Simulation summary

Calculations on a (010) surface slab of WMoSi4 (thickness ≈ 8 Å, indexed as {001} in the underlying tetragonal cell) with r2SCAN meta-GGA yield a work function of 4.55 eV. Calculations on orthorhombic dimolybdenum carbide(001) (5.2 Å thick layer) with DFT (PBEsol) yield a mean distance to the nearest neighbour of 2.035 Å, a distance between the film's outermost nuclei of 3.324 Å and a shortest distance between two atoms of 2.029 Å. With PBE+D3(BJ), we obtain for Bi at the Sn position (site 2 of 2) in Ti2Sn2S7Se [P3m1, No. 156] (site fraction 1/6) a lattice constant a of 3.562 Å, a lattice constant c of 23.15 Å, a mean distance from the doped site to its 6 nearest neighbours of 2.688 Å and a change in volume per atom of 1.170 %. With PBE+D3(BJ), we obtain for a neutral S interstitial in demicheleite-(Cl) (bismuth sulfide chloride) (24-atom simulation cell) a largest shift of a host atom of 0.682 Å.